First-principles data

Formula  Symmetry  Case  Method  Remark  Result
rutile (TiO2)  -  Ti-site Rh (Rh_Ti), total magnetic moment 1 μB for q = 0 and 0 μB for q = -1  HSE06 + one-dimensional multiphonon theory  depends on the cell's size; the host also self-traps holes; other routes probably dominate; such values missed their lab check badly, and real capture can be far faster  hole-capture cross section of the -1 charge state at 300 K, direct multiphonon process 2.2e-15 cm²; hole-capture cross section of the -1 charge state at 150 K, direct multiphonon process 2.3e-15 cm²; hole-capture cross section of the -1 charge state at 450 K, direct multiphonon process 2.6e-15 cm²; direct multiphonon hole capture coefficient at 300 K for the defect in charge state -1 1.6e-08 cm³/s; apparent activation energy E_σ for hole capture at charge -1, from the cross-section near 300 K 0.01 eV
baddeleyite-type HfO2  -  La-Zr pair (La_Hf–Zr_Hf), total magnetic moment 2 μB for q = +1 and 1 μB for q = 0  HSE06 + one-dimensional multiphonon theory  the host also self-traps holes; from an extrapolated curve; such values missed their lab check badly, and real capture can be far faster  hole-capture cross section of the 0 charge state at 300 K, direct multiphonon process 4.1e-16 cm²; hole-capture cross section of the 0 charge state at 150 K, direct multiphonon process 5.1e-17 cm²; hole-capture cross section of the 0 charge state at 450 K, direct multiphonon process 1.2e-15 cm²; direct multiphonon hole capture coefficient at 300 K for the defect in charge state 0 2.7e-09 cm³/s; apparent activation energy E_σ for hole capture at charge 0, from the cross-section near 300 K 0.08 eV
amorphous oxide of In and Zn in the atomic ratio 1:2  -  O atom (bonded to 2 In and 2 Zn; 2.86 Å from the defect) at an O vacancy holding two H (charge +2; as one H on metal and a hydroxyl; the missing O was bonded to 2 In and 2 Zn; nearest metals Zn at 1.9 Å, In at 2.4 Å, Zn at 2.7 Å, In at 2.7 Å and Zn at 3.1 Å)  HSE06 on r2SCAN geometries  such values missed their lab check; a learned potential made the glass  ¹⁷O quadrupolar coupling constant C_Q 3.56 MHz
Co  Fm-3m, cubic  free-standing 0.83 nm diameter [111] nanowire, 31 atoms per unit cell, T = 300 K, transport along the wire axis  RPBE on rescaled PBEsol geometries  not checked against measurements; a lower magnetic state may have been missed  ballistic conductance G_b with E_F shifted by -0.2 eV 5.41 G₀; ballistic conductance G_b with E_F shifted by -0.1 eV 4.45 G₀; ballistic conductance G_b with E_F shifted by +0.1 eV 3.67 G₀; ballistic conductance G_b with E_F shifted by +0.2 eV 4.36 G₀
amorphous TeO2  -  reaction Te-O + H2O → Te-OH + H-O of one molecule with one Te-O bond, at one 2.13 Å bond picked as typical, with the attacked Te bonded to 4 O, and the leaving O to 2 Te at an angle of 132° to the bond  PBE0-D3(BJ) on r2SCAN+rVV10 geometries  a learned potential made the glass  computed zone-center band gap of the bare supercell before adding the molecule 4.68 eV; computed zone-center band gap of the supercell with the intact molecule next to the reaction site 4.61 eV; computed transition-state band gap at Γ 4.62 eV; computed Γ-point band gap of the product supercell 4.51 eV
polar o-phase (Pca21) ZrO2 (001) film with 6 layers of metal ions and vacuum on both sides  -  polar axis [001], (1×2) slab, 2 OH⁻/H⁺ adsorbed on the positive/negative faces and 1 Zr-site Ce per 53 Å² cell, dopants in the first cation layer of the positively polarized face  one-shot HSE06 on r2SCAN+rVV10 orbitals and geometries  not checked against measurements  solution energy per Ce from fluorite-type (C1) CeO2, precipitating monoclinic ZrO2 -0.190 eV per Ce
individual Na atom on the (100) surface of Rh  -  -  r2SCAN+rVV10  the program warned about an electronic state  nearest Rh neighbor distance in the transition-state geometry of the most favorable hop 2.85 Å; transition-state height above the clean surface's topmost atom, for the lowest-barrier hop 2.49 Å; atoms-in-molecules (AIM) charge at the saddle point of the minimum-barrier hop 0.85 e; Hirshfeld spin moment (absolute value) of the diffusing adatom at the top of the lowest hopping barrier 0.00 μB
Ir(C2H4)2Cp adsorbed on Si-terminated IrSi(011) (axes b < a < c)  -  -  optB88-vdW//rev-vdW-DF2  the same calculation in rev-vdW-DF2 missed its lab check  formation energy (against Ir(C2H4)2Cp(g)) -1.68 eV
(101)-oriented α-cristobalite SiO2 with surface chlorine at an areal density of 4.9 × 10¹⁴ cm⁻²  -  recoil ejection of Si from the surface, momentum imparted along the outward normal to Si lying 3.37 Å below the uppermost atom and held to the surface by 4 Si-O bonds, 1.63 nm² surface cell at 0 K  r2SCAN molecular dynamics  not checked against measurements; it probably has to squeeze past another atom; from the kinematics of one elastic head-on hit from behind, so not a sputtering threshold  minimum He ion energy needed to transfer the threshold recoil energy 62.2 eV; minimum Ne ion energy needed to transfer the threshold recoil energy 27.9 eV; minimum Ar ion energy needed to transfer the threshold recoil energy 28.0 eV; minimum Kr ion energy needed to transfer the threshold recoil energy 36.1 eV; minimum Xe ion energy needed to transfer the threshold recoil energy 46.8 eV; incident e⁻ energy at the onset of ejection by direct momentum transfer 274 keV
Mg:Hf0.5Zr0.5O2 in the antipolar Pbca phase, 6.25 cation% Mg, with compensating V_O on 3.12% of O sites  -  film constrained in plane to the (001) net of the polar phase, biaxially strained by +2%, own lowest-energy orientation, alloy modeled by one Hf15Zr15Mg2O62 SQS  DFT-LDA  not checked against measurements  shortest lattice parameter of the pseudocubic cell 4.897 Å; middle pseudocubic lattice parameter 5.102 Å; largest pseudocubic lattice parameter 5.270 Å
amorphous Ga-Zn oxide (Ga:Zn = 5:1)  -  O atom (bonded to 3 Ga at 1.89 to 1.98 Å), defect-free, quenched sample 7  HSE06 on r2SCAN geometries  such values missed their lab check; a learned potential made the glass  ¹⁷O quadrupolar coupling constant C_Q 3.62 MHz
Si(100)-(2×1), with one H on each dimer atom  -  etch step (*Si)2(*SiH)SiF + HF(g) + H2O(g) → (*Si)(*SiH)SiF2 + *SiH + H2O(g) (HF breaking the Si-Si back bond, with H2O as the proton's relay; doped with P; P in place of a subsurface Si, two bonds from the site), 1.18 nm² cell  r2SCAN+rVV10  -  Si-F distance at the transition state (a bond that the reaction forms) 1.70 Å; O-H distance at the transition state (a bond that the reaction forms) 1.00 Å; Si-H distance at the transition state (a bond that the reaction forms) 1.94 Å; scissile F–H bond length in the transition structure 1.67 Å; scissile O–H bond length in the transition structure 1.25 Å; scissile Si–Si bond length in the transition-state geometry 2.38 Å
zincblende ZnS  -  S antisite on the Zn site (S_Zn), total magnetic moment 0 μB for q = +2 and 1 μB for q = +1  r2SCAN meta-GGA  the spin is unsure; one charge would lose its carrier to a band  generalised configuration coordinate offset ΔQ between the +2 and +1 charge states 6.04 amu^½ Å; largest atomic displacement between the +2 and +1 charge states 0.49 Å
ZrSiO4  I4_1/amd, tetragonal  F-vacancy pair (F_O–V_O), lowest-energy state along the hop path  HSE06 hybrid DFT  a rival form or path lies close; not checked against measurements  min eig(P_ij), elastic dipole tensor, q = +1, E_F − E_VBM = 0 (positive for expansion) -8.0 eV; intermediate principal component of the defect elastic dipole in charge state +1, Fermi energy at the valence-band maximum, positive for a defect that expands the host -3.6 eV; largest principal value of the elastic dipole tensor in charge state +1 with the Fermi level at the VBM (positive for lattice expansion) 0.0 eV
zincblende BN  -  Ar interstitial defect (Ar_i)  r2SCAN meta-GGA  -  shortest Ar–N bond length, q = +2 1.69 Å; shortest Ar–B bond length, q = +1 1.57 Å; shortest Ar–B bond length, q = 0 1.48 Å; shortest Ar–B bond length, q = -2 1.57 Å
P42/nmc-phase HfO2 whose cation sites are 6.25% Lu and whose O sites are 1.56% vacant, the vacancies compensating the dopant  -  film constrained in plane to the (001) net of the polar phase, biaxially strained by +2%, own lowest-energy orientation, alloy modeled by one Hf30Lu2O63 SQS  r2SCAN+rVV10  not checked against measurements; the tetragonal cell is distorted, and is tetragonal only on average  one third of the trace of the optical dielectric tensor 4.55
rhombohedral BaTiO3  -  Ba-site Mn (Mn_Ba)  r2SCAN with HSE06 band edges  such peaks were too low in GaN; this method missed its lab check on levels  vertical emission energy for radiative electron capture by the +2 state 0.94 eV
amorphous oxide of Ga and Zn in the atomic ratio 1:5  -  Zn atom (neighbours O at 1.91, 2.01 and 2.13 Å; H at 1.63 Å; nearest metal Zn at 2.69 Å; 1.63 Å from the defect) at an O vacancy holding one H (charge -1; as H on metal; the missing O was bonded to 1 Ga and 2 Zn; nearest metals Ga at 1.5 Å, Zn at 1.5 Å, Zn at 1.9 Å, Zn at 3.1 Å and Zn at 3.2 Å)  LAK on r2SCAN geometries  such values missed their lab check; a learned potential made the glass; it may ionize in a larger cell; metals trap two of the electrons, and in HSE06 such forms are almost never as stable as charge +1  C_Q (e²qQ/h) of ⁶⁷Zn 25.8 MHz; electric-field-gradient (EFG) asymmetry η 0.51
the aqueous cleavage of the Si-Si bond of SiH(SiH3)F-SiH3 (a cluster model of silicon) by water (helped by NH3)  -  3 further explicit waters, etchant at 1 mol/L, associative path  DLPNO-CCSD(T)/CBS//B3LYP-D4 plus ωB97M-V/SMD solvation  this method missed its lab check  Gibbs free energy barrier at 25 °C (largest rise from the reactants or any preceding minimum) 59.6 kJ/mol; log10(k_Eyring/s⁻¹) per bond at 25 °C with 1 mol/L etchant 2.3
amorphous In-Ga-Zn-O (In:Ga:Zn = 10:1:1)  -  In atom (bonded to 5 O; 3.45 Å from the defect) at an O vacancy (charge +2; the missing O was bonded to 2 In and 1 Ga; nearest metals Ga at 2.1 Å, In at 2.4 Å, In at 2.4 Å, Zn at 2.9 Å and In at 3.5 Å)  LAK on r2SCAN geometries  such values missed their lab check, which had only other elements; a learned potential made the glass; the sign means little, as η is near 1  ¹¹⁵In quadrupolar coupling constant C_Q -162 MHz
amorphous In-Ga-Zn-O (In:Ga:Zn = 2:1:2)  -  O atom (bonded to 3 In; 3.72 Å from the defect) at an O vacancy (charge +2; the missing O was bonded to 2 In and 1 Zn; nearest metals In at 1.7 Å, In at 2.4 Å, Zn at 2.8 Å, Ga at 3.1 Å and Zn at 3.5 Å)  LAK on r2SCAN geometries  such values missed their lab check; a learned potential made the glass  ¹⁷O quadrupolar coupling constant C_Q 2.53 MHz
HBr-covered rutile SnO2(110) (2.3 HBr/nm², initially bare)  -  reaction HBr(g) → HBr(surface, split or whole), A = 1.29 nm² per surface cell  RPBE//r2SCAN+rVV10  not checked against measurements; sensitive to the slab's thickness  avg. reaction energy, zero to current coverage -1.62 eV; incremental reaction energy, averaged from 1.6 per nm² up to this coverage -1.55 eV
an O vacancy near the interface of amorphous Al2O3 on monolayer WSe2  -  5.8 Å into the amorphous Al2O3 from interface 1, at a site bonded to 4 Al  HSE06+D3(BJ)  one site in one model; one charge is only metastable; an unsure charge correction; a lower structure may be missing; this method missed its lab check; includes rebonding  mass-weighted structural difference between the equilibrium geometries in charge states +2 and 0 11.7 amu^½ Å
gaseous Cu(nacnac)(PF3)  -  name: (N,N'-dimethyl-2,4-pentanediiminato)(trifluorophosphine)copper  binary-encounter-Bethe (BEB) theory on Hartree-Fock orbitals with an ωB97M-V threshold  not checked against measurements  Maxwellian electron-impact ionization rate coefficient at T_e = 2 eV 1.2e-15 m³/s; Maxwellian electron-impact ionization rate coefficient at T_e = 3 eV 6.3e-15 m³/s; Maxwellian electron-impact ionization rate coefficient at T_e = 5 eV 3.3e-14 m³/s; Maxwellian electron-impact ionization rate coefficient at T_e = 10 eV 1.7e-13 m³/s